Calculated properties

Si: silicon with 1 Ge and 1 P added, and 3 Si removed, in charge state −2, structure d3fbdd / PBEsol / energy difference ΔE with respect to the starting configuration -0.72 eV